{"formula": "triclinic AgSnF₆", "sg": "P1̄", "xc": "GGA-PBEsol", "magnetic moment per atom [μB/atom]": 0.00}
{"formula": "Cu2BeSnTe4", "sg": "I-4", "case": "temperature: 300, mass of: Be, mass: 65.4", "xc": "Boltzmann equation in r2SCAN, with Be's mass set to 65.4", "share of κ_lat due to interband phonon tunnelling at 300 K (r2SCAN, Boltzmann equation, mass substitution on one element) [%]": 0.96, "r2SCAN BTE 4ph share of heat-carrying phonon scattering at T = 300 K with mass substitution on one element [%]": 12.8, "κ-weighted median phonon MFP at 300 K with mass substitution on one element (Boltzmann transport, r2SCAN meta-GGA) [nm]": 108.7, "κL along a at 300 K (BTE, r2SCAN, one element's mass modified) [W m⁻¹ K⁻¹]": 8.87, "phonon thermal conductivity along the b axis at T = 300 K from r²SCAN Boltzmann transport calculations with the mass of one atomic species modified [W m⁻¹ K⁻¹]": 8.87, "c-axis lattice thermal conductivity at 300 K from the Boltzmann transport equation in r2SCAN with the atomic mass of one element altered [W m⁻¹ K⁻¹]": 7.63}
{"formula": "Cu2ZnGeTe2S2", "sg": "P21212", "xc": "HSE", "calculated band gap [eV]": 0.86}
{"formula": "BaSrMgWO6", "sg": "F-43m", "xc": "r²SCAN", "bulk modulus [GPa]": 140}
{"formula": "Na2ZnPtO4", "sg": "P2/m", "xc": "HSE", "300 K lattice thermal conductivity (LTC) along a from the Peierls–Boltzmann equation using HSE06 [W m⁻¹ K⁻¹]": 6.23, "b-axis lattice thermal conductivity at 300 K (HSE06, phonon BTE) [W m⁻¹ K⁻¹]": 15.16, "BTE-predicted c-direction phonon thermal conductivity κph at 300 K in HSE06 [W m⁻¹ K⁻¹]": 4.44, "phonon mean free path at 50% cumulative lattice thermal conductivity at 300 K (BTE, HSE06) [nm]": 19.2, "direction-averaged LTC in the isotopically pure limit at 300 K (phonon BTE at the HSE06 level) [W m⁻¹ K⁻¹]": 8.65, "4ph share of the total scattering rate of heat-carrying phonons at 300 K (HSE06 phonon BTE) [%]": 11.3}
{"formula": "monoclinic KCuZrTe₃", "sg": "P2₁/m", "xc": "r²SCAN", "elastic shear modulus [GPa]": 11, "elastic modulus (E) [GPa]": 30}
{"formula": "tetragonal Ti₅Ru₃", "sg": "P4/mmm", "case": "(104) surface plane", "xc": "r²SCAN", "WF [eV]": 4.57}
{"formula": "monoclinic Ag₂ZnGeS₄", "sg": "Pc", "xc": "r²SCAN", "ε_inf": 6.33, "lowest zone-center optical phonon frequency [cm⁻¹]": 34, "maximum zone-center phonon frequency with LO-TO splitting [cm⁻¹]": 401, "max. principal static dielectric constant εs": 9.2}
{"formula": "orthorhombic Hf₃GaO", "sg": "Cmcm", "case": "(130) surface plane", "xc": "GGA-PBEsol", "WF [eV]": 3.97}
{"formula": "orthorhombic Y₃CoO₆", "sg": "Cmc2₁", "case": "(110) surface plane", "xc": "r²SCAN", "surface energy γ [J/m²]": 1.08}
{"formula": "monoclinic MnVO₄", "sg": "C2/c", "case": "temperature: 300", "xc": "r2SCAN+U", "remark": "without scattering by spins", "lattice thermal conductivity along the most conductive direction at 300 K (BTE, r2SCAN+U) [W m⁻¹ K⁻¹]": 11.38, "κl,avg (300 K, isotopically pure, BTE, r²SCAN+U) [W m⁻¹ K⁻¹]": 8.17, "lattice thermal conductivity along the a axis at 300 K from the Boltzmann transport equation with r2SCAN+U [W m⁻¹ K⁻¹]": 9.58, "lattice thermal conductivity along the b axis at 300 K (BTE, r2SCAN+U) [W m⁻¹ K⁻¹]": 8.63, "c-axis lattice thermal conductivity at 300 K from the Boltzmann transport equation with r2SCAN+U [W m⁻¹ K⁻¹]": 5.78}
{"formula": "SrCa2Ag", "sg": "Cmcm", "xc": "r²SCAN", "E_f [eV atom⁻¹]": -0.16}
{"formula": "monoclinic Y₂Zr₂N₃", "sg": "C2/m", "xc": "r²SCAN", "ρ(300 K) for 8 nm × 8 nm wire (r2SCAN, SOC-corrected where applicable) [μΩ cm]": 68.4, "Drude relaxation time at 300 K (r2SCAN, with any spin-orbit correction) [fs]": 12.5, "phonon-limited resistivity at 77 K from the Ziman formula (r2SCAN, including any spin-orbit correction) [μΩ cm]": 4.55, "ωp (r2SCAN + SOC correction, if any) [eV]": 2.72, "r2SCAN phonon-limited temperature coefficient of resistivity α at 300 K with any correction for spin-orbit coupling [% per K]": 0.427, "ratio of worst-direction to best-direction resistivity in r2SCAN, after any SOC correction": 1.54}
{"formula": "hexagonal CsHoO₂", "sg": "P6₃/mmc", "xc": "r²SCAN", "crystal density [g/cc]": 7.53, "energy above the convex hull of competing phases [meV atom⁻¹]": -28}
{"formula": "cubic Y₄AlSe₃", "sg": "Pm3̄m", "xc": "r²SCAN", "atomic volume [Å³/atom]": 24.8}
{"formula": "CaLa2In3", "sg": "P-3m1", "xc": "r²SCAN", "magnetic moment per atom [μB/atom]": 0.00}